DFT results

According to r2SCAN, the Mössbauer signal from 197Au nuclei in Ca-La-Au compound CaLa2Au6 (P6/mmm) has a quadrupole splitting (Au) of 3.49 mm/s, a field gradient Vzz (Au) of 32.7 ×10²¹ V/m² and a field gradient's asymmetry (Au) of 0.21.

According to r2SCAN, the Mössbauer signal from 193Ir nuclei in Nb-Ir-Pd compound Nb3Ir2Pd (P4/mmm) has a quadrupole splitting (Ir) of 0.66 mm/s, a field gradient Vzz (Ir) of 4.27 ×10²¹ V/m² and a field gradient's asymmetry (Ir) of 0.00.